Simulation summary

A (100)-oriented surface of V₄Ru₄Ir₅ (space group No. 87) (14.5 Å thin film) was studied in HSE12s, where its work function equals 4.61 eV.
Within TM, the (101) surface of Ru2ZnAl3 (space group P4/mmm) (11.7 Å film) is found to have a work function of 3.96 eV.